Simulation summary

crystal	system	functional	remark	result
Si$_{3}$N$_{4}$/GaN stack with interfaces on the polar GaN faces	N vacancy (charge -1; 3.3 Å into the GaN from the interface at the N face (000-1) of GaN; nearest its centre are Ga at 1.7 Å, Ga at 1.8 Å and Ga at 1.9 Å) in a stack	PBEsol on HSE06 geometries	atoms' shifts narrowly missed their lab check; one small model of the interface	initial-state shift in the 1s binding energy of one nitrogen atom caused by the defect centered 3.4 Å away -0.49 eV; initial-state shift in the 2p binding energy of one gallium atom caused by the defect centered 3.6 Å away -0.28 eV
Si$_{3}$N$_{4}$/Al$_{0.25}$Ga$_{0.75}$N stack with interfaces on the polar Al$_{0.25}$Ga$_{0.75}$N faces	N vacancy (charge +1; 1.2 Å into the amorphous Si3N4 from the interface at the metal face (0001) of Al0.25Ga0.75N; nearest its centre are Ga at 1.8 Å, Si at 1.8 Å and Si at 1.8 Å) in a stack	PBEsol on HSE06 geometries	atoms' shifts narrowly missed their lab check; one small model of the interface	initial-state shift in the 1s binding energy of one nitrogen atom caused by the defect centered 3.6 Å away 0.34 eV; initial-state shift in the 2p binding energy of one gallium atom caused by the defect centered 3.6 Å away 0.43 eV
Al2O3 on GaN(0001)	O vacancy (charge 0; 1.1 Å into the amorphous Al2O3 from the interface at the Ga face (0001) of GaN; nearest its centre are Al at 1.7 Å, Ga at 1.8 Å and Al at 2.2 Å) in a stack	PBEsol on HSE06 geometries	atoms' shifts narrowly missed their lab check; one small model of the interface; the glass has partly ordered	initial-state shift in the 1s binding energy of one nitrogen atom caused by the defect centered 3.1 Å away -0.10 eV; defect-induced ΔE$_{B}$(O 1s) (initial state, averaged over 2 atoms 3.1 Å from the defect center, lower of 2 distinct values there) -0.04 eV; change in O 1s binding energy on introducing the defect (initial-state model, single atom, higher in value of 2 kinds of site 3.1 Å from the defect centre) 0.06 eV; initial-state shift in the 1s binding energy of one nitrogen atom caused by the defect centered 3.2 Å away -0.22 eV; initial-state shift in the 1s binding energy of one oxygen atom caused by the defect centered 3.2 Å away 0.00 eV; initial-state shift in the 1s binding energy of one nitrogen atom caused by the defect centered 3.4 Å away -0.10 eV
SiO2 on Si3N4	Si dangling bond (backed by three N) with B in place of the Si (charge 0; 6.6 Å into the amorphous Si3N4 from the interface; nearest its centre are B at 0.0 Å, N at 1.5 Å and N at 1.5 Å) in a stack	PBEsol on HSE06 geometries	atoms' shifts narrowly missed their lab check; one small model of the interface	change in N 1s binding energy on introducing the defect (initial-state model, single-atom value, 3rd highest among 3 kinds of site 1.5 Å from the defect centre) -0.03 eV; defect-induced ΔE$_{B}$(N 1s) (initial state, one atom 1.5 Å from the defect center, 2nd highest of 3 distinct values there) 0.07 eV; initial-state N 1s core-level shift (CLS) in binding energy due to the defect for a single atom at 1.5 Å from its centre (highest in value of 3 inequivalent sites there) 0.23 eV; initial-state shift in the 1s binding energy of one nitrogen atom caused by the defect centered 2.4 Å away 0.03 eV; initial-state shift in the 2p binding energy of one silicon atom caused by the defect centered 2.6 Å away -0.04 eV; defect-induced ΔE$_{B}$(Si 2p) (initial state, averaged over 2 atoms 2.7 Å from the defect center, lower of 2 distinct values there) 0.07 eV